compound & space group & case & functional & crystal density [g cm⁻³] & avg. NN distance r$_{NN}$ [Å] & shortest Al–X distance (X in the first shell) [Å] & largest Al–ligand distance in the first coordination shell [Å] & lattice strain perpendicular to the (001) planes [%] \\
\hline
cubic GaAl$_{3}$N$_{4}$ & P$\bar{4}$3m & under biaxial strain of +0.75% in the (001) plane & r²SCAN & 4.000 & 1.903 & 1.895 & 1.895 & -0.811 \\